Simulation summary

1. reconstructed m-HfO2(001), clean until 0.9 O per nm² were replaced by S, recoil ejection of S from the surface, primary knock-on atom S in the topmost position, 3 S–Hf bonds to the slab, directed along the normal toward vacuum, 1.06 nm² cell, 0 K: r2SCAN (remark: not checked against measurements) frozen-atom removal energy (to take neutral S far away with every atom frozen) 7.78 eV